GGA-PBEsol run on cubic BAs, Ge-on-B substitution, in the q = +1 charge state (remark: from a small supercell, whose images affect the defect strongly) finished: d_Ge–As (4 nearest As) = 2.32 Å, Ge–As stretching force constant for the 4 nearest As neighbors = 12.2 eV/Å²
r²SCAN run on zinc-blende AlAs in F-43m, Ge on Al's site, charge +1 finished: d_Ge–As (4 nearest As) = 2.46 Å, Ge–As stretching force constant for the 4 nearest As neighbors = 6.0 eV/Å²